Calculated properties

| formula | symmetry | system | method | remark | electron affinity [eV] | observed |
|---|---|---|---|---|---|---|
| 2H-Ge(10-10) surface | - | 10.4 Å layer with hydrogen surface passivation | DFT-PBE | - | 3.4 | - |
| SiC | - | two-dimensional crystal | revTPSS | - | 2.4 | - |
| AlBN2 | - | (11-20) surface slab, slab thickness ca. 9 Å, Miller indices {110} in the underlying cubic lattice, P substitution at the outermost N positions | DFT-PBE | - | 3.6 | - |
| WMoSe4 | C2/m | sheet, 1 layer | PBE+D3(BJ) | - | 3.7 | - |
| zinc-blende SiGe | F-43m | (110) surface, 7.9 Å film, hydrogen-capped | HSE06@PBE | - | 3.1 | - |
| LiGaCl4 | No. 12 | two-dimensional crystal, 2-layer | PBE+D3(BJ) | - | 4.5 | - |
| wurtzite GaSb(10-10) surface | - | 7.5 Å slab | DFT-PBEsol | - | 4.1 | GaSb (F-43m): electron affinity = 4.08 eV |
| InGaAlP3(0 1 0) surface | No. 8 | 3.9 Å slab | DFT-PBEsol | - | 3.8 | - |
| NaYF4 | - | (11-20) film, about 8 Å thick ({110} on the underlying cubic axes), with Sc for the outermost Y | DFT-PBE | - | 1.6 | - |
| Sb4AsTe4Br | - | neutral Te vacancy (site 1 of 4) in a sheet, 20-atom cell | DFT-PBEsol | doubtful | 5.1 | - |
| gamma-SnF2 | P41212 | (001) surface, 8.2 Å film | DFT-PBEsol | - | 2.2 | - |
| Sr2PdO3 | Immm | (001) surface, 19.1 Å film | DFT-PBE | - | 2.5 | - |
| β-GaS | P63/mmc | sheet, 2 layers | DFT-r2SCAN | - | 3.8 | - |
| HfO2 | - | (100) surface slab, ≈10 Å thick, O → S substitution at the outermost O sites | HSE06@PBE | - | 4.6 | - |
| CsCl-type CsI | Pm-3m | (110) surface, 6.6 Å film | DFT-PBE | - | 1.6 | CsI (Pm-3m): electron affinity = 0.1 eV |
| wurtzite CdO | P63mc | (10-10) surface, 12.6 Å film | DFT-r2SCAN | - | 5.2 | - |
| PbSnSSe | R3m | (11-20) surface, 4.2 Å film | DFT-PBEsol | - | 3.4 | - |
| PbSnSTe(11-20) surface | No. 160 | 4.3 Å slab | DFT-HSE06 | - | 3.2 | - |
| YSc2In2N5 | Immm | (010) surface, 4.7 Å film | DFT-PBEsol | - | 3.1 | - |
| GeSi3C3Sn(11-20) surface | No. 156 | 6.8 Å slab | DFT-PBE | - | 4.3 | - |
| HfSSe | - | sheet | DFT-r2SCAN | - | 5.1 | - |
| HfSn3S8 | No. 12 | two-dimensional crystal, thickness 1 layer | DFT-PBE | - | 6.1 | - |
| MgSnN2(11-20) surface | No. 160 | 3.4 Å slab | DFT (LDA) | - | 4.4 | - |
| ordered Sn0.5Ge0.25Si0.25(11-20) surface | No. 160 | 6.5 Å layer with hydrogen surface passivation | RPBE | - | 3.3 | - |